Simulation summary

formula, symmetry, theory, RPA correction to E_form [eV atom⁻¹]
YHSe, P-6m2, derived from r2SCAN and from the RPA on formation and cohesion (on PBE's orbitals), 0.02
WC-type ZrS, P-6m2, derived from r2SCAN and from the RPA on formation and cohesion (on PBE's orbitals), 0.02
CeNH, R-3m, derived from r2SCAN and from the RPA on formation and cohesion (on PBE's orbitals), 0.12
half-Heusler TiNiSn, F-43m, derived from r2SCAN and from the RPA on formation and cohesion (on PBE's orbitals), -0.01